Simulation summary

r2SCAN gives an extra Mn atom in amorphous HfSiO4 (charge 0, mean over cells) (remark: a learned potential made the glass) a Bader charge of Mn at the start of migration of 1.45 e, a total spin moment at the initial state (IS) of the hop of 5 μ_B, a shortest interatomic distance to Mn in the initial state of migration of 2.11 angstrom and an E_strain(IS) of the amorphous host, migration of 6.95 eV.
r2SCAN gives an Mn atom inserted into amorphous Si₃N₄ (total cell charge 0, mean over cells of the lowest-energy site) (remark: a learned potential made the glass; the guest binds to a flaw of the glass in some cells) a net Bader charge of Mn of 1.20 e and a spin moment of the whole cell (N↑ − N↓) of 4.5 μ_B.
r2SCAN on r2SCAN+rVV10 geometries gives a Mn atom (in CHMnO2; bonded to O, and to 3 O of the surface) of the adsorbed product of the step O-Mn(EtCp)* + HCOOH → O-Mn(O2CH)* + EtCpH (earlier: Mn(EtCp)2 binds at O-H and loses EtCp as EtCpH) on low-cristobalite SiO₂ (101) facet terminated by single silanols at 4.9/nm² (adsorbed at an areal density of 0.61/nm²) (remark: the product may have lower forms; less sure, as electrons probably drifted into a level that the hole pulls down) a final-state partial charge on Mn from Bader analysis, including the charge of the core hole of 1.75 e, a spin magnetic moment localised on the manganese site with the core-level vacancy present of 3.84 μ_B and a Bader electron gain ΔN of the adsorbate in response to core ionization (overestimates the transferred charge) of 0.57.